{"formula": "(0001) LaF3", "case": "reaction La* + 3 F* + NMe3(g) → La vacancy + LaF3(NMe3)(g) at a top La atom (originally bonded to 9 F), periodic surface cell, 1.33 nm² in area", "xc": "ωB97M-V//r2SCAN+rVV10", "remark": "not checked against measurements", "ΔE_overall per atom removed [eV]": 5.35}
{"formula": "gaseous AlCl2", "case": "name: aluminium dichloride", "xc": "ωB97M-V//ωB97X-D3(BJ)", "Al 3s character of the vertically ionized orbital [%]": 48, "Cl 3p character of the vertically ionized orbital [%]": 26, "Al 3p character of the vertically ionized orbital [%]": 19, "contribution from outside the free atoms' occupied shells to the orbital emptied by vertical ionisation [%]": 6, "RMS radius of the orbital vacated by vertical ionization [Å]": 1.8}
{"formula": "InGaZnO4", "sg": "P2/m", "case": "Si on Ga's site next to a vacancy of In, Ga and Zn ordered in rows, charge -1, spin 1/2, on the In site with 6 O at a mean 2.19 Å, about C1 symmetry, nucleus: In with 6 O at 2.09 to 2.25 Å, 2.24 Å from the atom with the most spin", "xc": "DD-PBE0 on HSE06 geometries", "remark": "the isotropic part lacks core polarization", "¹¹⁵In isotropic hyperfine constant [MHz]": -69.5, "¹¹⁵In dipolar hyperfine coupling T (A∥ = A_iso + 2T) [MHz]": -2.10}
{"formula": "C", "sg": "Fd-3m", "case": "(100) biaxial tension, equal in-plane strains, zero out-of-plane normal stress", "xc": "DFT-r2SCAN", "strain along the plane normal under 12% biaxial strain [%]": -2.4, "strain along the plane normal under 14% biaxial strain [%]": -2.7, "strain along the plane normal under 16% biaxial strain [%]": -3.1, "strain along the plane normal under 18% biaxial strain [%]": -3.4, "strain along the plane normal under 20% biaxial strain [%]": -3.9, "strain along the plane normal under 22% biaxial strain [%]": -4.5}